MnInBr₃ (Pnma, No. 62) by r2SCAN+U+rVV10 shifted to the HSE06 gap -> long-wavelength index of refraction 2.22, ε_inf 4.92, refractive index n (λ = 589 nm) 2.35, optical birefringence (λ → ∞) 0.030, birefringence (λ = 589 nm) 0.072, direct optical absorption onset E_onset at 1 μm⁻¹ 2.87 eV
ZnPd₃O₆ (Cmmm, No. 65) by r2SCAN shifted to the HSE06 gap -> long-wavelength index of refraction 3.33, ε_inf 11.1, refractive index n (λ = 589 nm) 3.83, optical birefringence (λ → ∞) 0.255, birefringence (λ = 589 nm) 0.262, direct optical absorption onset E_onset at 1 μm⁻¹ 1.31 eV